formula; symmetry; functional; remark; result
In1 Mn1 Pt6; P4/mmm, tetragonal; r2SCAN-L; -; volume 15.9 A^3/atom
Ba1 In1 Zn1; P-6m2, hexagonal; LDA; doubtful: it includes the strain energy of another functional's geometry; relative energy vs. the C2/m polymorph 37.55 meV per atom
Mo1 Ta11; Immm, orthorhombic; r2SCAN; -; density of states within about 0.4 eV of the Fermi energy 1.167 states/eV per atom
In1 O1 Te2 Y1; P4/nmm, tetragonal; OFR2; -; density of states within about 0.2 eV of the Fermi energy 0.388 states/eV per atom